We ran DD-PBE0 on HSE06 geometries on a Pt-for-Ga substitution (PtGa) in wurtzite gallium mononitride [P6₃mc] (charge -1, spin 1, about C3v symmetry, nucleus: Pt with 4 N at 2.09 to 2.18 Å, part of the defect and with the most spin) (remark: transition-metal guests' couplings missed their lab check; much of the isotropic part may be the PAW potential's error; the orbital term is left out, and may be large) and found that its isotropic ¹⁹⁵Pt hyperfine coupling a is -550 MHz.
When Pt on Al's site in wurtzite AlN [P63mc] (charge -2, spin 1/2, about C1 symmetry, nucleus: Pt with 3 N at 2.06 to 2.18 Å, part of the defect and with the most spin) is calculated with r2SCAN on HSE06 geometries (remark: transition-metal guests' couplings missed their lab check; much of the isotropic part may be the PAW potential's error; the orbital term is left out, and may be large; in a test radical the isotropic part was over 25% off the all-electron value), the isotropic ¹⁹⁵Pt hyperfine coupling a is -589 MHz.
We ran r2SCAN on HSE06 geometries on a Pt-for-Sn substitution (PtSn) in tetragonal rutile tin(IV) oxide (charge +1, spin 1/2, about D2h symmetry, nucleus: Pt with 6 O at 1.94 to 2.00 Å, part of the defect and with the most spin) (remark: transition-metal guests' couplings missed their lab check; much of the isotropic part may be the PAW potential's error; the orbital term is left out, and may be large; in a test radical the isotropic part was over 25% off the all-electron value) and found that its isotropic ¹⁹⁵Pt hyperfine coupling a is -389 MHz.
When a Pt-for-Si substitution (PtSi) in 3C-carborundum [F4̄3m] (3C polytype, charge +1, spin 1/2, about C1 symmetry, nucleus: Pt with 4 C at 2.01 to 2.03 Å, part of the defect and with the most spin) is calculated with DD-PBE0 on HSE06 geometries (remark: transition-metal guests' couplings missed their lab check; much of the isotropic part may be the PAW potential's error; the orbital term is left out, and may be large), the isotropic ¹⁹⁵Pt hyperfine coupling a is -478 MHz.
When a Pt-for-Hf substitution (PtHf) in hafnium zirconate (HfZrO₄) [Pc] (polar orthorhombic phase, Hf and Zr in alternate (001) planes, charge -3, spin 1/2, about C1 symmetry, nucleus: Pt with 3 O at 2.00 to 2.26 Å, 1 Zr at 2.77 Å and 1 Hf at 2.94 Å, part of the defect and with the most spin) is calculated with DD-PBE0 on HSE06 geometries (remark: transition-metal guests' couplings missed their lab check; this charge is never the stable one; much of the isotropic part may be the PAW potential's error; the orbital term is left out, and may be large), the isotropic ¹⁹⁵Pt hyperfine coupling a is 3314 MHz.